Simulation summary

compound, case, functional, remark, log10 of the rate constant of the reaction from the adsorbed state in s⁻¹ (250 °C)
bare Mo(110) surface, "reaction Hf(NMe2)4 → Hf(NMe2)3* + NMe2* (Hf(NMe2)4 = tetrakis(dimethylamido)hafnium), supercell area 1.12 nm², p_gas = 10 Pa", transition-state theory on optB88-vdW//r2SCAN+rVV10, r2SCAN+rVV10 missed its lab check on sticking probabilities; a higher saddle may lie on the way; with estimated vibrations, 8.3